Calculated properties

Calculations on interstitial H near the interface of SiO2 on the polar faces of 4H-SiC (2.0 Å into the amorphous SiO2 from interface 2, the C face, (000-1), of 4H-SiC against SiO2, bonded to 1 O at charge +1, bonded to 1 C at charge -1) with HSE06 hybrid DFT (remark: one site in one model; a metastable level; the H stays a proton, with its electrons on the stack's own atoms; this method missed its lab check; includes rebonding) yield an E_vert(0 → +1) − EV in 4H-SiC of 0.01 eV, an energy gained by relaxing the defect in charge state +1 from the geometry of charge state 0 of 1.45 eV and a mass-weighted structural difference between the equilibrium geometries in charge states +1 and 0 of 5.6 amu^½ Å.